Simulation summary

## hexagonal InGaO3 in P63/mmc, at 9 GPa
PBEsol+D3 results
theoretical bandgap: 1.77 eV
observed: InGaO3 (β-Ga2O3 type, C2/m) at ambient pressure: band gap = 3.3 eV (approximate)